Calculated properties

LAK ΔSCF on r2SCAN geometries predicts that a metal with a share of the trapped electrons at an O vacancy holding one H (charge -1; with two electrons trapped on metals) in reduced-density amorphous InGaZnO₄ (ρ = 5.53 g cm⁻³) (remark: not checked against measurements; a learned potential made the glass; without the cell's charged background, about 0.2 eV higher per unit of positive charge; some sites may ionize in a larger cell; some sites aren't minima in HSE06; some sites include a lasting rearrangement of the glass; most sites are probably less stable than at charge +1) has a core-level In 3d binding-energy shift (relative to its element's mean in the defect-free film, mean over 26 sites where that is In) of -0.41 eV, a core-level In 3d binding-energy shift (relative to its element's mean in the defect-free film, lowest of 26 sites where that is In) of -1.24 eV, a core-level In 3d binding-energy shift (relative to its element's mean in the defect-free film, highest of 26 sites where that is In) of 0.05 eV, a core-level In 3d binding-energy shift (relative to its element's mean in the defect-free film, mean over the 10 sites where it's bonded to 3 O) of -0.37 eV, a core-level In 3d binding-energy shift (relative to its element's mean in the defect-free film, mean over the 11 sites where it's bonded to 4 O) of -0.44 eV and a core-level Zn 2p binding-energy shift (relative to its element's mean in the defect-free film, mean over 10 sites where that is Zn) of 0.01 eV.